First-principles data

According to DFT-HSE06, beta-gallium(III) nitride has a computed minimum vertical band gap of 2.577 eV. Measurements on GaN (F-43m) find a band gap of 3.3 eV (cubic). At the PET-MAD-S 1.6 (machine-learned potential) level, rhombohedral Co8Ge5Si3 [R3] (at 9 GPa) shows a mean atomic volume of 10.9 Å³ per atom. According to DFT-PBE, monoclinic Zn3P2O8 [C2/c] has an enthalpy of formation of -1.93 eV/atom. Measurements on Zn3P2O8 (phase not stated) find a formation enthalpy of -2.306 eV/atom (298 K). According to SevenNet-l3i5 (machine-learned potential), tetragonal InAgO [P4/mmm] has a c44 of 9.78 GPa, a Hill-averaged Poisson ratio of 0.387, a speed of sound (longitudinal, polycrystalline) of 2.920 km/s, a transverse sound velocity v_t of the polycrystalline aggregate of 1.252 km/s and an elastic Debye temperature θ_D of 162.6 K.